formula  case  functional  remark  free-surface segregation energy from a substitutional site in bulk RhAl (negative if bound) (solute on the RhAl fracture surface) [eV]
P_Al at the RhAl(110)/α-quartz SiO₂(0001) coincidence interface with O-terminated SiO₂  one impurity atom per 1.25 nm², near-coincidence match of 10:6 surface cells, in-plane rotation 0°, misfit accommodated by straining SiO₂ 0.9% and -1.1%  r2SCAN  not checked against measurements; an idealized interface, with no sites tried inside the SiO2; the partner has distorted; the conductor would break within itself first; the fracture surfaces are metastable; the bare oxygen-rich face may have a lower form  -3.69